r²SCAN+U gives the (001) inverse spinel nickel ferrite surface (Imma, #74) (remark: may be polar) a surface formation energy of 1.6 J m⁻².
r²SCAN+rVV10 predicts that a (100) slab of cadmium orthosilicate (Cd2SiO4) (Pnma, #62) (atoms: as cut) has a semilocal ionisation potential IP = E_vac − EV of 6.04 eV and an electron affinity (semilocal DFT) of 3.78 eV.